Computed values

Q: What does transition-state theory on r2SCAN+rVV10 give for the reaction Ru(EtCp)2 → Ru(EtCp)* + EtCp* (Ru(EtCp)2 = bis(ethylcyclopentadienyl)ruthenium) on bare c-TaN(100) (distorted) (1.54 nm² cell, gas at 10 Pa) (remark: this method missed its lab check on sticking probabilities; a higher saddle may lie on the way; a structure isn't fully relaxed; the ideal slab's distortion is peculiar to this cell; the saddle may be that of another motion)?
A: The common logarithm of the net per-site reaction rate in s⁻¹ at 150 °C, competition from other reactions ignored is 1.8, the common logarithm of the net per-site reaction rate in s⁻¹ at 250 °C, competition from other reactions ignored is 1.4, the common logarithm of the net per-site reaction rate in s⁻¹ at 350 °C, competition from other reactions ignored is 1.0 and the common logarithm of the net per-site reaction rate in s⁻¹ at 450 °C, competition from other reactions ignored is 0.7.

Q: What does transition-state theory on r2SCAN+rVV10 give for the reaction O-H* + Si(OH)(OtBu)3 → O-Si(OH)(OtBu)2* + tBuOH (Si(OH)(OtBu)3 = tris(tert-butoxy)(hydroxy)silane) at a full inhibitor layer of (dimethylamino)trimethylsilane (bound by SiMe3(NMe2) + H* → SiC3H9* + C2H7N; 0.7 per nm²) on methylated a-SiO2 slab modeling SiOCH, bearing 2.8 Si-CH3 groups and 1.4 OH groups per nm² (1.45 nm² cell, gas at 10 Pa) (remark: not checked against measurements; one patch of a glass that a learned potential made; the slab may have a lower form; with estimated vibrations)?
A: The common logarithm of the net per-site reaction rate in s⁻¹ at 150 °C, competition from other reactions ignored is -17.9, the common logarithm of the net per-site reaction rate in s⁻¹ at 250 °C, competition from other reactions ignored is -15.3 and the common logarithm of the net per-site reaction rate in s⁻¹ at 350 °C, competition from other reactions ignored is -13.5.

Task: estimate the transition-state theory on optB88-vdW//r2SCAN+rVV10 result for the reaction Ru(chd)(CO)3 → Ru(chd)(CO)2* + CO* (Ru(chd)(CO)3 = tricarbonyl(1,3-cyclohexadiene)ruthenium) at a full inhibitor layer of acetylacetone (enol) (bound by Hacac → C5H7O2* + ½ H2; 2.7 per nm²) on clean (111) facet of Cu (1.48 nm² cell, gas at 10 Pa) (remark: not checked against measurements; an unconfirmed saddle; the inhibitors move aside, over an unknown barrier; with estimated vibrations).
Answer: common logarithm of the net per-site reaction rate in s⁻¹ at 150 °C, competition from other reactions ignored -9.9, common logarithm of the net per-site reaction rate in s⁻¹ at 250 °C, competition from other reactions ignored -8.4 and common logarithm of the net per-site reaction rate in s⁻¹ at 350 °C, competition from other reactions ignored -7.8

Q: What does transition-state theory on optB88-vdW//r2SCAN+rVV10 give for the reaction imidazole* → imidazole at a full inhibitor layer of imidazole (bound by imidazole + OH* → C3H3N2* + H2O; 3.3 per nm²) on amorphous HfO2 with 6.7 OH per 100 Å² of surface (1.19 nm² cell) (remark: r2SCAN+rVV10 missed its lab check on layers' densities and losses; no saddle was found; one patch of a glass that a learned potential made; the loss may only thin the layer; with estimated vibrations)?
A: The common logarithm of the net per-site reaction rate in s⁻¹ at 150 °C, competition from other reactions ignored is -4.4, the common logarithm of the net per-site reaction rate in s⁻¹ at 250 °C, competition from other reactions ignored is -0.1, the common logarithm of the net per-site reaction rate in s⁻¹ at 350 °C, competition from other reactions ignored is 2.7 and the common logarithm of the net per-site reaction rate in s⁻¹ at 450 °C, competition from other reactions ignored is 4.8.

Q: What does transition-state theory on rev-vdW-DF2//r2SCAN+rVV10 give for the reaction [C4H9S]* + HfCl4 → Cl* + [C4H9S]HfCl3 at a full inhibitor layer of butanethiol (bound by BuSH + OH* → C4H9S* + H2O; 5.5 per nm²), less one molecule per cell, on hydroxylated wurtzite ZnO(0001), with 5.6 bridging OH per nm² (1.44 nm² cell, gas at 10 Pa) (remark: not checked against measurements; no saddle was found; other bonds change too; the adsorbed product is only the whole precursor, with a bridging ligand; the polar slab has an unscreened field; the products lie above the transition state; with estimated vibrations)?
A: The common logarithm of the net per-site reaction rate in s⁻¹ at 150 °C, competition from other reactions ignored is -10.2, the common logarithm of the net per-site reaction rate in s⁻¹ at 250 °C, competition from other reactions ignored is -7.1 and the common logarithm of the net per-site reaction rate in s⁻¹ at 350 °C, competition from other reactions ignored is -5.0.

Q: What does transition-state theory on r2SCAN+rVV10 give for the reaction Ru(EtCp)(NC4H4) → Ru(NC4H4)* + EtCp* (Ru(EtCp)(NC4H4) = (ethylcyclopentadienyl)(pyrrolyl)ruthenium) on pristine (100) surface of TiN (1.16 nm² cell, gas at 10 Pa) (remark: this method missed its lab check on sticking probabilities; a lower, reacted state exists; crowded by its periodic images; the product can fall back, so it assumes a further step that takes 1 s; with estimated vibrations)?
A: The common logarithm of the net per-site reaction rate in s⁻¹ at 150 °C, competition from other reactions ignored is -16.5, the common logarithm of the net per-site reaction rate in s⁻¹ at 250 °C, competition from other reactions ignored is -10.8, the common logarithm of the net per-site reaction rate in s⁻¹ at 350 °C, competition from other reactions ignored is -7.1 and the common logarithm of the net per-site reaction rate in s⁻¹ at 450 °C, competition from other reactions ignored is -5.5.

Q: What does transition-state theory on optB88-vdW//r2SCAN+rVV10 give for the reaction [C4H9S]* + Hf(MeCp)2Me(OMe) → Me* + [C4H9S]Hf(MeCp)2(OMe) (Hf(MeCp)2Me(OMe) = methoxo(methyl)bis(methylcyclopentadienyl)hafnium) at a full inhibitor layer of butanethiol (bound by BuSH → C4H9S* + ½ H2; 6.1 per nm²), less one molecule per cell, on clean (110) facet of W (1.48 nm² cell, gas at 10 Pa) (remark: not checked against measurements; from a constrained structure, not a true saddle; the final products' energy is unknown; the reference layer relaxed to a lower form; with estimated vibrations)?
A: The common logarithm of the net per-site reaction rate in s⁻¹ at 150 °C, competition from other reactions ignored is -58.4, the common logarithm of the net per-site reaction rate in s⁻¹ at 250 °C, competition from other reactions ignored is -48.2 and the common logarithm of the net per-site reaction rate in s⁻¹ at 350 °C, competition from other reactions ignored is -41.3.

Task: estimate the transition-state theory on HSE06-D3(BJ)//r2SCAN+rVV10 result for the reaction [C4H9S]* + MoCl5 → Cl* + [C4H9S]MoCl4 at a full inhibitor layer of butanethiol (bound by BuSH + OH* → C4H9S* + H2O; 5.8 per nm²) on hexagonal La2O3(0001) surface with a hydroxyl density of 10.0 OH/nm² (1.20 nm² cell, gas at 10 Pa) (remark: not checked against measurements; a higher saddle may lie on the way; an unconfirmed saddle; its electronic state is in doubt; other bonds change too; the slab has a lower form; the surface has many forms, and lower ones may exist; with estimated vibrations).
Answer: common logarithm of the net per-site reaction rate in s⁻¹ at 250 °C, competition from other reactions ignored -20.6, common logarithm of the net per-site reaction rate in s⁻¹ at 400 °C, competition from other reactions ignored -16.3 and common logarithm of the net per-site reaction rate in s⁻¹ at 550 °C, competition from other reactions ignored -13.6

Task: estimate the transition-state theory on optB88-vdW//r2SCAN+rVV10 result for the reaction Si(nPr)(OMe)3 → Si(nPr)(OMe)2* + OMe* (Si(nPr)(OMe)3 = trimethoxy(propyl)silane) on wurtzite-structure (B4) CoO(0001) with 5.7 bridging OH per nm², standing in for the native oxide of cobalt (1.40 nm² cell, gas at 10 Pa) (remark: r2SCAN+rVV10 missed its lab check on sticking probabilities; a higher saddle may lie on the way; a lower path may exist; includes a rearrangement of the surface; the product can fall back, so it assumes a further step that takes 1 s; this method nearly closes the oxide's gap; with estimated vibrations).
Answer: common logarithm of the net per-site reaction rate in s⁻¹ at 150 °C, competition from other reactions ignored 2.8, common logarithm of the net per-site reaction rate in s⁻¹ at 250 °C, competition from other reactions ignored 1.1, common logarithm of the net per-site reaction rate in s⁻¹ at 350 °C, competition from other reactions ignored -1.6 and common logarithm of the net per-site reaction rate in s⁻¹ at 450 °C, competition from other reactions ignored -3.9

Task: estimate the transition-state theory on ωB97M-V//r2SCAN+rVV10 result for the reaction O-H* + Hf(OtBu)4 → O-Hf(OtBu)3* + tBuOH (Hf(OtBu)4 = tetrakis(tert-butoxo)hafnium) on amorphous InGaZnO4 with 6.9 OH per 100 Å² of surface (2.33 nm² cell, gas at 10 Pa) (remark: r2SCAN+rVV10 missed its lab check on sticking probabilities; includes a rearrangement of the surface; one patch of a glass that a learned potential made; the adsorbed molecule has a nearly broken bond; the slab has a lower form).
Answer: common logarithm of the net per-site reaction rate in s⁻¹ at 150 °C, competition from other reactions ignored 4.1, common logarithm of the net per-site reaction rate in s⁻¹ at 250 °C, competition from other reactions ignored 4.0, common logarithm of the net per-site reaction rate in s⁻¹ at 350 °C, competition from other reactions ignored 4.0 and common logarithm of the net per-site reaction rate in s⁻¹ at 450 °C, competition from other reactions ignored 4.0

Task: estimate the transition-state theory on rev-vdW-DF2//r2SCAN+rVV10 result for the reaction O-H* + Ru(EtCp)(dmpd) → O-Ru(dmpd)* + EtCpH (Ru(EtCp)(dmpd) = (2,4-dimethylpentadienyl)(ethylcyclopentadienyl)ruthenium) on amorphous Ta2O5 with 4.7 OH per 100 Å² of surface (1.27 nm² cell, gas at 10 Pa) (remark: this method missed its lab check on sticking probabilities; one patch of a glass that a learned potential made; the product can fall back, so it assumes a further step that takes 1 s; the saddle may be that of another motion; the slab has a lower form).
Answer: common logarithm of the net per-site reaction rate in s⁻¹ at 150 °C, competition from other reactions ignored -9.3, common logarithm of the net per-site reaction rate in s⁻¹ at 250 °C, competition from other reactions ignored -9.6, common logarithm of the net per-site reaction rate in s⁻¹ at 350 °C, competition from other reactions ignored -7.6 and common logarithm of the net per-site reaction rate in s⁻¹ at 450 °C, competition from other reactions ignored -6.1

Q: What does transition-state theory on optB88-vdW//r2SCAN+rVV10 give for the reaction Hf(MeCp)2Me(OMe) → Hf(MeCp)2(OMe)* + Me* (Hf(MeCp)2Me(OMe) = methoxo(methyl)bis(methylcyclopentadienyl)hafnium) on Ru(0001)-(2×2)-O (0.25 ML, hcp sites) (1.01 nm² cell, gas at 10 Pa) (remark: r2SCAN+rVV10 missed its lab check on sticking probabilities; a lower path may exist; crowded by its periodic images; the product can fall back, so it assumes a further step that takes 1 s)?
A: The common logarithm of the net per-site reaction rate in s⁻¹ at 150 °C, competition from other reactions ignored is 4.1, the common logarithm of the net per-site reaction rate in s⁻¹ at 250 °C, competition from other reactions ignored is 4.1, the common logarithm of the net per-site reaction rate in s⁻¹ at 350 °C, competition from other reactions ignored is 4.0 and the common logarithm of the net per-site reaction rate in s⁻¹ at 450 °C, competition from other reactions ignored is 2.0.

Task: estimate the transition-state theory on rev-vdW-DF2//r2SCAN+rVV10 result for the reaction N-H* + HfCl4 → N-HfCl3* + HCl at a full inhibitor layer of phenol (bound by phenol → C6H5O* + H*; 1.7 per nm²), less one molecule per cell, on a-Si3N4 with 4.3 NH2/nm² and 4.3 NH/nm² (1.16 nm² cell, gas at 10 Pa) (remark: not checked against measurements; its edge-sharing tetrahedra may be unusually reactive; one patch of a glass that a learned potential made; the slab has a lower form; with estimated vibrations).
Answer: common logarithm of the net per-site reaction rate in s⁻¹ at 150 °C, competition from other reactions ignored 3.5, common logarithm of the net per-site reaction rate in s⁻¹ at 250 °C, competition from other reactions ignored 4.1 and common logarithm of the net per-site reaction rate in s⁻¹ at 350 °C, competition from other reactions ignored 4.1

Task: estimate the transition-state theory on HSE06-D3(BJ)//r2SCAN+rVV10 result for the reaction MoCl5 → MoCl4* + Cl* at a full inhibitor layer of acetic acid (bound by AcOH + OH* → C2H3O2* + H2O; 3.4 per nm²) on model native oxide of W: a-WO3, 4.1 OH nm⁻² (1.46 nm² cell, gas at 10 Pa) (remark: not checked against measurements; one patch of a glass that a learned potential made; the product can fall back, so it assumes a further step that takes 1 s; with estimated vibrations).
Answer: common logarithm of the net per-site reaction rate in s⁻¹ at 250 °C, competition from other reactions ignored 0.6, common logarithm of the net per-site reaction rate in s⁻¹ at 400 °C, competition from other reactions ignored -2.5 and common logarithm of the net per-site reaction rate in s⁻¹ at 550 °C, competition from other reactions ignored -4.5

Task: estimate the transition-state theory on r2SCAN+rVV10 result for the reaction C4H9S* → C4H9* + S* at a full inhibitor layer of butanethiol (bound by BuSH → C4H9S* + H*; 2.5 per nm²) on bare TiC(100) (1.21 nm² cell) (remark: this method missed its lab check on layers' densities and losses; a product that is written as adsorbed lies loose; the loss may only thin the layer; the product can fall back, so it assumes a further step that takes 1 s; the products may lie far above their lowest places; with estimated vibrations).
Answer: common logarithm of the net per-site reaction rate in s⁻¹ at 150 °C, competition from other reactions ignored -3.6, common logarithm of the net per-site reaction rate in s⁻¹ at 250 °C, competition from other reactions ignored -2.7, common logarithm of the net per-site reaction rate in s⁻¹ at 350 °C, competition from other reactions ignored -2.1 and common logarithm of the net per-site reaction rate in s⁻¹ at 450 °C, competition from other reactions ignored -1.7

Task: estimate the transition-state theory on optB88-vdW//r2SCAN+rVV10 result for the reaction Mo(CO)6 → Mo(CO)5* + CO* at a full inhibitor layer of 3-hexyne (bound by hexyne → C6H9* + ½ H2; 3.3 per nm²), less one molecule per cell, on clean (110) facet of Mo (1.54 nm² cell, gas at 10 Pa) (remark: not checked against measurements; from a constrained structure, not a true saddle; other bonds change too; the inhibitors move aside, over an unknown barrier; the top may be a constrained point on the way into the layer; with estimated vibrations).
Answer: common logarithm of the net per-site reaction rate in s⁻¹ at 150 °C, competition from other reactions ignored 1.2, common logarithm of the net per-site reaction rate in s⁻¹ at 250 °C, competition from other reactions ignored 0.3 and common logarithm of the net per-site reaction rate in s⁻¹ at 350 °C, competition from other reactions ignored -0.2

Task: estimate the transition-state theory on r2SCAN+rVV10 result for the reaction [C2H3O2]* + Hf(NMe2)4 → NMe2* + [C2H3O2]Hf(NMe2)3* (Hf(NMe2)4 = tetrakis(dimethylamido)hafnium) at a full inhibitor layer of acetic acid (bound by AcOH → C2H3O2* + H*; 3.2 per nm²) on bare C54-TiSi2(001) (1.57 nm² cell, gas at 10 Pa) (remark: not checked against measurements; from a constrained structure, not a true saddle; the product can fall back, so it assumes a further step that takes 1 s; the slab has a lower form; with estimated vibrations).
Answer: common logarithm of the net per-site reaction rate in s⁻¹ at 150 °C, competition from other reactions ignored -15.1, common logarithm of the net per-site reaction rate in s⁻¹ at 250 °C, competition from other reactions ignored -16.1 and common logarithm of the net per-site reaction rate in s⁻¹ at 350 °C, competition from other reactions ignored -16.8

Task: estimate the transition-state theory on ωB97M-V//r2SCAN+rVV10 result for the reaction [C6H5N]H* + InCp → [C6H5N]In* + CpH (InCp = (cyclopentadienyl)indium) at a full inhibitor layer of aniline (bound by aniline + OH* → C6H6N* + H2O; 4.5 per nm²), less one molecule per cell, on amorphous Al2O3 with 7.2 OH per 100 Å² of surface (1.11 nm² cell, gas at 10 Pa) (remark: not checked against measurements; one patch of a glass that a learned potential made; the slab has a lower form; with estimated vibrations).
Answer: common logarithm of the net per-site reaction rate in s⁻¹ at 150 °C, competition from other reactions ignored -11.7, common logarithm of the net per-site reaction rate in s⁻¹ at 250 °C, competition from other reactions ignored -9.4 and common logarithm of the net per-site reaction rate in s⁻¹ at 350 °C, competition from other reactions ignored -7.9

Task: estimate the transition-state theory on ωB97M-V//r2SCAN+rVV10 result for the reaction Si-H* + Ru(tmm)(CO)3 → Si-Ru(CO)3(tmm·H)* (Ru(tmm)(CO)3 = tricarbonyl(trimethylenemethane)ruthenium) on Si(100)(2×1) saturated with one OH/H pair per dimer (all OH on one side of the row) (1.18 nm² cell, gas at 10 Pa) (remark: r2SCAN+rVV10 missed its lab check on sticking probabilities; from a constrained structure, not a true saddle; the product can fall back, so it assumes a further step that takes 1 s; with estimated vibrations).
Answer: common logarithm of the net per-site reaction rate in s⁻¹ at 150 °C, competition from other reactions ignored -17.5, common logarithm of the net per-site reaction rate in s⁻¹ at 250 °C, competition from other reactions ignored -14.4, common logarithm of the net per-site reaction rate in s⁻¹ at 350 °C, competition from other reactions ignored -12.2 and common logarithm of the net per-site reaction rate in s⁻¹ at 450 °C, competition from other reactions ignored -10.7

Task: estimate the transition-state theory on rev-vdW-DF2//r2SCAN+rVV10 result for the reaction Ru(EtCp)2 → C14H17Ru* + H* (by C-H scission; Ru(EtCp)2 = bis(ethylcyclopentadienyl)ruthenium) at a full inhibitor layer of pyridine (bound by pyridine → C5H4N* + H*; 2.0 per nm²), less one molecule per cell, on a-MoO3 surface (4.1 OH nm⁻²) representing the native oxide of molybdenum (1.46 nm² cell, gas at 10 Pa) (remark: not checked against measurements; an unconfirmed saddle; its electronic state is in doubt; one patch of a glass that a learned potential made; the product can fall back, so it assumes a further step that takes 1 s; with estimated vibrations).
Answer: common logarithm of the net per-site reaction rate in s⁻¹ at 150 °C, competition from other reactions ignored -23.1, common logarithm of the net per-site reaction rate in s⁻¹ at 250 °C, competition from other reactions ignored -21.3 and common logarithm of the net per-site reaction rate in s⁻¹ at 350 °C, competition from other reactions ignored -20.1

Q: What does transition-state theory on optB88-vdW//r2SCAN+rVV10 give for the reaction HfCl4 → HfCl4* (between the inhibitors) at a full inhibitor layer of (dimethylamino)trimethylsilane (bound by SiMe3(NMe2) → SiC5H14N* + ½ H2; 2.0 per nm²) on bare Rh(111) (0.99 nm² cell, gas at 10 Pa) (remark: not checked against measurements; from a constrained structure, not a true saddle; its electronic state is in doubt; r2SCAN+rVV10's magnetism here may be an artefact; the inhibitors move aside, over an unknown barrier; the top may be a constrained point on the way into the layer; with estimated vibrations)?
A: The common logarithm of the net per-site reaction rate in s⁻¹ at 150 °C, competition from other reactions ignored is -0.3, the common logarithm of the net per-site reaction rate in s⁻¹ at 250 °C, competition from other reactions ignored is -0.5 and the common logarithm of the net per-site reaction rate in s⁻¹ at 350 °C, competition from other reactions ignored is -2.1.

Q: What does transition-state theory on rev-vdW-DF2//r2SCAN+rVV10 give for the reaction Hf(MeCp)2Me(OMe) → Hf(MeCp)2(OMe)* + Me* (Hf(MeCp)2Me(OMe) = methoxo(methyl)bis(methylcyclopentadienyl)hafnium) on pristine (110) surface of NiAl (0.92 nm² cell, gas at 10 Pa) (remark: this method missed its lab check on sticking probabilities; the product can fall back, so it assumes a further step that takes 1 s; with estimated vibrations)?
A: The common logarithm of the net per-site reaction rate in s⁻¹ at 150 °C, competition from other reactions ignored is -7.8, the common logarithm of the net per-site reaction rate in s⁻¹ at 250 °C, competition from other reactions ignored is -9.6, the common logarithm of the net per-site reaction rate in s⁻¹ at 350 °C, competition from other reactions ignored is -10.8 and the common logarithm of the net per-site reaction rate in s⁻¹ at 450 °C, competition from other reactions ignored is -11.6.

Task: estimate the transition-state theory on rev-vdW-DF2//r2SCAN+rVV10 result for the reaction Si-H* + Ru(PhEt)(Et-chd) → Si-Ru(Et-chd)(PhEt·H)* (Ru(PhEt)(Et-chd) = (1-ethyl-1,4-cyclohexadiene)(ethylbenzene)ruthenium) on H-terminated 4H-SiC(0001) (one H per surface Si atom) (0.98 nm² cell, gas at 10 Pa) (remark: this method missed its lab check on sticking probabilities; a higher saddle may lie on the way; a lower path may exist; crowded by its periodic images; on the hexagonally stacked one of this polytype's two terraces; the product can fall back, so it assumes a further step that takes 1 s; with estimated vibrations).
Answer: common logarithm of the net per-site reaction rate in s⁻¹ at 150 °C, competition from other reactions ignored -35.4, common logarithm of the net per-site reaction rate in s⁻¹ at 250 °C, competition from other reactions ignored -31.1, common logarithm of the net per-site reaction rate in s⁻¹ at 350 °C, competition from other reactions ignored -28.3 and common logarithm of the net per-site reaction rate in s⁻¹ at 450 °C, competition from other reactions ignored -26.2

Q: What does transition-state theory on HSE06-D3(BJ)//r2SCAN+rVV10 give for the reaction Ge-H* + SiCl4 → Ge-Cl* + SiHCl3 on Si0.5Ge0.5(100)-(2×1), with one H on each dimer atom (1.22 nm² cell, gas at 10 Pa) (remark: r2SCAN+rVV10 missed its lab check on sticking probabilities; one random arrangement of the alloy)?
A: The common logarithm of the net per-site reaction rate in s⁻¹ at 150 °C, competition from other reactions ignored is -12.3, the common logarithm of the net per-site reaction rate in s⁻¹ at 250 °C, competition from other reactions ignored is -9.9, the common logarithm of the net per-site reaction rate in s⁻¹ at 350 °C, competition from other reactions ignored is -8.2 and the common logarithm of the net per-site reaction rate in s⁻¹ at 450 °C, competition from other reactions ignored is -7.0.

Task: estimate the transition-state theory on rev-vdW-DF2//r2SCAN+rVV10 result for the reaction Ru(tmm)(CO)3 → Ru(tmm)(CO)2* + CO* (Ru(tmm)(CO)3 = tricarbonyl(trimethylenemethane)ruthenium) at a full inhibitor layer of pyridine (bound by pyridine → C5H4N* + ½ H2; 4.2 per nm²) on clean (111) facet of Pt (1.67 nm² cell, gas at 10 Pa) (remark: not checked against measurements; an unconfirmed saddle; with estimated vibrations).
Answer: common logarithm of the net per-site reaction rate in s⁻¹ at 150 °C, competition from other reactions ignored -20.6, common logarithm of the net per-site reaction rate in s⁻¹ at 250 °C, competition from other reactions ignored -17.1 and common logarithm of the net per-site reaction rate in s⁻¹ at 350 °C, competition from other reactions ignored -14.6

Task: estimate the transition-state theory on rev-vdW-DF2//r2SCAN+rVV10 result for the reaction Ru(EtCp)2 → Ru(EtCp)* + EtCp* (Ru(EtCp)2 = bis(ethylcyclopentadienyl)ruthenium) on clean (111) facet of Ir (1.02 nm² cell, gas at 10 Pa) (remark: this method missed its lab check on sticking probabilities; a higher saddle may lie on the way; crowded by its periodic images; the adsorbed molecule has a nearly broken bond).
Answer: common logarithm of the net per-site reaction rate in s⁻¹ at 150 °C, competition from other reactions ignored 4.1, common logarithm of the net per-site reaction rate in s⁻¹ at 250 °C, competition from other reactions ignored 4.0, common logarithm of the net per-site reaction rate in s⁻¹ at 350 °C, competition from other reactions ignored 3.7 and common logarithm of the net per-site reaction rate in s⁻¹ at 450 °C, competition from other reactions ignored 3.4

Task: estimate the transition-state theory on HSE06-D3(BJ)//r2SCAN+rVV10 result for the reaction MoOCl3* + H2 → MoHOCl2* + HCl on O-MoOCl3* product of O-H* + MoOCl4 → O-MoOCl3* + HCl on hydroxylated monoclinic ZrO2(-111) with 4.5 bridging OH/nm² (1.33 nm² cell, gas at 10 Pa) (remark: not checked against measurements).
Answer: common logarithm of the net per-site reaction rate in s⁻¹ at 150 °C, competition from other reactions ignored -10.5, common logarithm of the net per-site reaction rate in s⁻¹ at 250 °C, competition from other reactions ignored -8.0, common logarithm of the net per-site reaction rate in s⁻¹ at 350 °C, competition from other reactions ignored -6.3 and common logarithm of the net per-site reaction rate in s⁻¹ at 450 °C, competition from other reactions ignored -5.1

Task: estimate the transition-state theory on r2SCAN+rVV10 result for the reaction N-H* + Hf(OtBu)4 → N-Hf(OtBu)3* + tBuOH (Hf(OtBu)4 = tetrakis(tert-butoxo)hafnium) on amorphous Si2N2O slab bearing NH2 (1.7 nm⁻²), OH (3.4 nm⁻²) and NH (3.4 nm⁻²) (1.18 nm² cell, gas at 10 Pa) (remark: this method missed its lab check on sticking probabilities; a lower, reacted state exists; crowded by its periodic images; its edge-sharing tetrahedra may be unusually reactive; one patch of a glass that a learned potential made; the slab has a lower form; with estimated vibrations).
Answer: common logarithm of the net per-site reaction rate in s⁻¹ at 150 °C, competition from other reactions ignored 1.6, common logarithm of the net per-site reaction rate in s⁻¹ at 250 °C, competition from other reactions ignored 0.2, common logarithm of the net per-site reaction rate in s⁻¹ at 350 °C, competition from other reactions ignored -0.8 and common logarithm of the net per-site reaction rate in s⁻¹ at 450 °C, competition from other reactions ignored -1.5

Task: estimate the transition-state theory on optB88-vdW//r2SCAN+rVV10 result for the reaction MoCl5 → MoCl5* (between the inhibitors) at a full inhibitor layer of butylphosphonic acid (bound by BuPO3H2 → PC4H10O3* + ½ H2; 5.4 per nm²), less one molecule per cell, on clean (0001) facet of Co (1.47 nm² cell, gas at 10 Pa) (remark: not checked against measurements; each molecule is taken to wait as the bound ion; from a constrained structure, not a true saddle; the adsorbed precursor is ionized, so this holds only at about one per cell; the inhibitors move aside, over an unknown barrier; the product can fall back, so it assumes a further step that takes 1 s; the top may be a constrained point on the way into the layer; with estimated vibrations).
Answer: common logarithm of the net per-site reaction rate in s⁻¹ at 250 °C, competition from other reactions ignored -4.1, common logarithm of the net per-site reaction rate in s⁻¹ at 400 °C, competition from other reactions ignored -6.1 and common logarithm of the net per-site reaction rate in s⁻¹ at 550 °C, competition from other reactions ignored -7.6